| formula | case | functional | remark | BE(Si 2p3/2) relative to E_vac of the surface prior to adsorption (single-line experimental calibration) [eV] | Si 2p3/2 BE shift from the substrate signal [eV] |
|---|---|---|---|---|---|
| bare Si(100), with buckled dimers (p(2×2)) | surface Si atom (bonded to 3 Si, and to Si of the adsorbate; 0.3 Å below the adsorbate-free surface's top heavy atom) beside reacted SiMeCl3 (split into CH3Cl2Si (on Si) and Cl (on Si)), coverage 0.85 per nm² | PBEsol ΔSCF on r2SCAN+rVV10 geometries | its lab check passed, but had no case like this; other products may be lower | 104.49 | 0.15 |